First-principles data

SnS-type monolayer SiGeSe2 with Si and Se in the upper half and Ge and Se in the lower half, in a form with the cell's two metals shifted opposite ways, on the polar form's lattice by r2SCAN (remark: not checked against measurements; the gap closes away from the polar form, so it's sensitive to the k-mesh) => energy measured from that of the polar phase 288.36 meV per 4-atom cell
SnS-type SnTe monolayer, at -2% strain along the armchair axis with the other axis held, in a form that is relaxed from a start with the two planes slid opposite ways, and the metals close together between the chalcogens, on the polar form's lattice by r2SCAN (remark: not checked against measurements) => energy measured from that of the polar phase 162.38 meV per 4-atom cell
an SnS-type monolayer of SnSiSeTe (Si and Se above, Sn and Te below), in a form that is relaxed from a start with the two planes slid opposite ways, and the metals close together between the chalcogens, on the polar form's lattice by PBEsol (remark: not checked against measurements; the gap closes away from the polar form, so it's sensitive to the k-mesh) => energy measured from that of the polar phase -442.27 meV per 4-atom cell
an SnS-type monolayer of SnGeSSe (Ge and Se above, Sn and S below), in a form with no polar shift, on the polar form's lattice by LDA (remark: not checked against measurements) => energy measured from that of the polar phase 17.78 meV per 4-atom cell